Computed values

[rev-vdW-DF2] Ru(CH2CHCHCH) adsorbed on Ru(0001): shortest bond from adsorbate Ru to surface Ru = 2.32 Å, closest C(ads)–Ru(surf) contact = 2.04 Å, closest H(ads)–Ru(surf) contact = 1.93 Å, intramolecular C–H bond length of the adsorbed species = 1.17 Å, longest carbon-carbon bond length in the adsorbate = 1.47 Å, maximum Ru-C bond length within the adsorbate = 2.22 Å